With DFT-LDA, we obtain for AlAs3BGa (P63mc) a near-Fermi-level density of states (DOS, window half-width ≈ 0.4 eV) of 0.369 states/eV per atom.